Pb6SSeTe4 (Cm) was studied in PBE0, where its calculated smallest valence-to-conduction band gap at the same k-point equals 1.649 eV.

C10H12As2O8S2 (#2) was studied in HISS, where its calculated smallest valence-to-conduction band gap at the same k-point equals 2.055 eV.

CuGa2PS2 (I-4m2) (+4.5% uniaxial strain along [001], other dimensions held) was studied in HSE06, where its calculated smallest valence-to-conduction band gap at the same k-point equals 1.518 eV and its harmonic average of the effective mass of holes over crystal directions equals 0.406 m0.

Within LDA (VWN), CdMg5Te6 (#156) is found to have a calculated smallest valence-to-conduction band gap at the same k-point of 1.502 eV.

Within HSE06+D3(BJ), MoSeTe (P-3m1) is found to have a calculated smallest valence-to-conduction band gap at the same k-point of 0.795 eV.

AgF6Na2Tl (#146) (at 2.5 GPa) was studied in HSE06, where its calculated smallest valence-to-conduction band gap at the same k-point equals 2.892 eV.

Within HSE06, GeNiO2 (#129) (remark: doubtful) is found to have a calculated smallest valence-to-conduction band gap at the same k-point of 1.947 eV.

Within HSE06, HfTiGe2O8 (C2/m) (on the lattice of HfSnGe2O8) is found to have a calculated smallest valence-to-conduction band gap at the same k-point of 2.939 eV.

Within RS-DDH, C4H3Cl2NS (#14) (at 3 GPa) is found to have a calculated smallest valence-to-conduction band gap at the same k-point of 5.090 eV.

Within GLLB-SC, C6H16O4P2 (#2) (at 2 GPa) is found to have a calculated smallest valence-to-conduction band gap at the same k-point of 6.572 eV.

Within DD-r2SCANH, In2O7Ti2 (#12) is found to have a calculated smallest valence-to-conduction band gap at the same k-point of 5.711 eV.

Within WC, CsH4PdRb (#119) is found to have a calculated smallest valence-to-conduction band gap at the same k-point of 2.542 eV.

Sc3GaAl4N8 (Cm) (-1% biaxial strain in the (010) plane) was studied in r2SCAN+rVV10, where its calculated smallest valence-to-conduction band gap at the same k-point equals 3.730 eV.

Pb3SnMgTe5 (R3m) was studied in N12-SX, where its calculated smallest valence-to-conduction band gap at the same k-point equals 1.012 eV.

HInSe (#2) was studied in rev-vdW-DF2, where its calculated smallest valence-to-conduction band gap at the same k-point equals 1.296 eV.

CsKMg2BiSb (Aem2) (on the lattice of RbKMg2BiSb) was studied in HSE06, where its calculated smallest valence-to-conduction band gap at the same k-point equals 1.527 eV.

Within LDA, La2ScAlO6 (C2/m) is found to have a calculated smallest valence-to-conduction band gap at the same k-point of 3.937 eV.

Within r2SCAN+D3(BJ), Sc2CI2 (P-3m1) (-1.5% biaxial strain in the (0001) plane, other dimensions held) (remark: doubtful: the gap is so narrow that the bands may be crossed or inverted) is found to have a calculated smallest valence-to-conduction band gap at the same k-point of 1.329 eV.

LiO8Sb3 (#14) was studied in HSE06, where its calculated smallest valence-to-conduction band gap at the same k-point equals 3.114 eV.

Within HSE06, Hg3MgSe4 (#7) is found to have a calculated smallest valence-to-conduction band gap at the same k-point of 0.623 eV.

Within GW (G0W0@r2SCAN), AsBiSe3 (#11) is found to have a calculated smallest valence-to-conduction band gap at the same k-point of 1.142 eV.

Within HSE06, Br6CsPb2Rb (#123) (+1.2% shear strain between [110] and [001]) is found to have a calculated smallest valence-to-conduction band gap at the same k-point of 2.293 eV, a total energy per atom referenced to zero strain of 0.078 meV/atom and a σ_shear of 0.050 GPa.

C10HgMn2O10 (#2) (+1.5% biaxial strain in the (010) plane) was studied in GW (G0W0@r2SCAN), where its calculated smallest valence-to-conduction band gap at the same k-point equals 4.560 eV.

HfS10Ti4 (#164) was studied in HSE06+D3(BJ), where its calculated smallest valence-to-conduction band gap at the same k-point equals 1.278 eV.